compound & symmetry & system & functional & remark & result \\
\hline
amorphous In-Ga-Zn oxide (In:Ga:Zn = 2:1:1) & - & In atom (with a share of the trapped electrons; neighbours O at 2.11, 2.12, 2.13 and 2.18 Å; nearest metal Zn at 2.83 Å; 2.09 Å from the defect) at an O vacancy (charge 0; the missing O was bonded to 3 In and 1 Zn; nearest metals Zn at 1.5 Å, In at 2.1 Å, In at 2.1 Å, In at 2.6 Å and In at 3.5 Å) & r2SCAN ΔSCF & not checked against measurements; a learned potential made the glass; it may ionize in a larger cell & XPS chemical shift ΔE$_b$ of the In 3d level relative to its mean in the defect-free film -0.65 eV \\
Mg-decorated Σ3 (112)[1-10] coherent twin boundary of bcc W & - & boundary loaded with 1.36 solute atoms per nm² & r²SCAN & this method missed its lab check & impurity segregation energy at its preferred segregation site, relative to its preferred site in bulk tungsten (negative if bound) -0.12 eV \\
elementary step CH$_3$CH$_2$OH* → CH$_2$CH$_2$OH* + H* on CH$_2$CHCH$_2$-covered Rh(111) with 3.0 preadsorbed CH$_2$CHCH$_2$ per nm² & - & surface cell area 1.01 nm² & r2SCAN+rVV10//rev-vdW-DF2 & the same calculation in rev-vdW-DF2 missed its lab check on clean surfaces' barriers; the slab's lower magnetic state isn't used & E$_a$ from the adsorbed reactant 0.76 eV; reverse activation energy relative to the separately adsorbed products 0.70 eV \\
zinc blende SiGe & F-43m & Sb-F pair (Sb$_{\mathrm{Si}}$–F$_{\mathrm{i}}$), an ordered alloy, charge 0, Cs symmetry, local vibrational mode: the 2nd highest of 5 found about its light atoms, mostly of atoms other than the defect's F & PBEsol at r2SCAN's lattice & the defect has a further local mode, which wasn't calculated & ω$_{harm}$ (64-site cell, 1 k-point) 417 cm^-1 \\
alpha-quartz SiO$_2$ & P3$_2$21 & substitutional Ag on the Si site (Ag$_{\mathrm{Si}}$), spin-polarized, total moment 0 μB at charge state -1 and 1 μB at charge state -2 & HSE & a lower electronic state was found; such energies were too low in their lab check & vertical emission energy for radiative capture of an electron by the defect in charge state -1 1.71 eV; vertical excitation energy from the defect level to the CBM, initial charge state -2 4.43 eV; vertical emission energy for recombination of a valence band hole with the defect in charge state -2 3.39 eV; optical ionization energy (vertical) for hole detrapping from charge -1 6.11 eV \\
α-Al$_2$O$_3$ & R-3c & Ge-Mg pair (Ge$_{\mathrm{Al}}$–Mg$_{\mathrm{Al}}$), charge -1, spin 1/2, about C3 symmetry, nucleus: Al with 6 O at 1.84 to 1.99 Å, 3.5 Å from the atom with the most spin, mean of 3 alike & HSE & this charge is never the stable one & aluminum-27 nuclear quadrupole coupling eQV_zz/h 2.28 MHz; electric field gradient asymmetry parameter 0.32; integrated spin magnetization in the atom's Voronoi volume 0.002 electrons; site-projected net spin of s character (PAW sphere) 0.001 electrons; integrated p spin density inside the atomic PAW sphere 0.001 electrons; d-orbital spin population in the atom's PAW sphere 0.001 electrons \\
polar orthorhombic (Pca21) Hf0.75Zr0.25O2 with Ti on 3.12% of the cation sites & - & stress-free, one quasi-random Hf23Zr8TiO64 cell, uniform polarization reversal with the polar and spacer layers swapping roles & r2SCAN+rVV10 & - & average relative displacement of anions and cations on polarization reversal 0.571 Å; effective charge of an anion over its travel -1.96 e \\
acid dissociation [Sn(C$_6$H$_6$O$_7$)(H$_2$O)] ⇌ [Sn(C$_6$H$_5$O$_7$)(H$_2$O)]⁻ + H⁺ in water & - & ligand, in any protonation state: citrate & r2SCAN-D4/SMD//B3LYP-D4 with no outer waters and a literature proton hydration energy & the same calculation in ωB97M-V/SMD missed its lab check; the method's mean absolute error on like measurements is 4.0 log units & −log K$_a$ at 25 °C 0.1 \\
amorphous 3:1:1 indium-gallium-zinc oxide & - & O atom (bonded to 1 In and 2 Ga; 3.72 Å from the defect) at interstitial H (charge -1; as a hydroxyl; nearest metals Zn at 2.3 Å, In at 2.5 Å, Zn at 2.5 Å, In at 2.7 Å and In at 3.0 Å) & r²SCAN & not checked against measurements; a learned potential made the glass; metals trap two of the electrons, and in HSE06 such forms are almost never as stable as charge +1; without the cell's charged background, about 0.2 eV higher per unit of positive charge; with the core hole its sign may differ & initial-state ΔBE(O 1s) vs. the O mean in the defect-free film -0.60 eV; initial-state O 1s core-level binding energy shift relative to the same atom in the defect-free structure -0.50 eV \\
α-quartz GeO$_2$ & - & substitutional Mg on the Ge site (Mg$_{\mathrm{Ge}}$), most favourable atomic arrangement for each defect charge & HSE & not checked against measurements & minimum principal component of the elastic dipole tensor, charge state -2, Fermi level at the valence band maximum (positive for expansion) 0.5 eV; intermediate principal component of the defect elastic dipole in charge state -2, Fermi energy at the valence-band maximum, positive for a defect that expands the host 1.1 eV; elastic dipole tensor, max. principal value (q = -2, E$_F$ at VBM, > 0 for expansion) 4.4 eV \\
β-Si3N4 & P63/m & interstitial Ir, charge +2, spin 1/2, about Ci symmetry, nucleus: Si with 4 N at 1.70 to 1.78 Å, 2.84 Å from the atom with the most spin, mean of 2 alike & HSE & the isotropic part lacks core polarization & smallest-magnitude principal value of the ²⁹Si hyperfine tensor 1.57 MHz; ²⁹Si A-tensor principal component of second-largest magnitude 3.16 MHz; ²⁹Si A-tensor eigenvalue of greatest magnitude 3.37 MHz \\
gas-phase ligand exchange Ir(hfac)(CO)2 + Zn(C2H5)2 → Ir(C2H5)(CO)2 + Zn(C2H5)(hfac) & - & hfac: hexafluoroacetylacetonate & ωB97M-V//ωB97X-D3(BJ) & not checked against measurements & enthalpy of reaction at 298 K 10.6 kJ mol⁻¹; Δ$_r$G(100 °C, 1 bar) 8.6 kJ mol⁻¹; Δ$_r$G(200 °C, 1 bar) 8.0 kJ mol⁻¹; Δ$_r$G(300 °C, 1 bar) 7.3 kJ mol⁻¹; Δ$_r$G(400 °C, 1 bar) 6.5 kJ mol⁻¹ \\